Calculated properties

When the band of the wag of AsH2 bonded to Ge (one mode per cell) at the reacting site after the step AsH3(g) → AsH2* + H* (at the two atoms of one dimer (bare Ge and bare Ge)) on (2×1) Si(001) with H termination everywhere else (2.4 nm² cell) is calculated with DFT-PBEsol (remark: the product may have lower forms), the harm. freq. is 561 1/cm.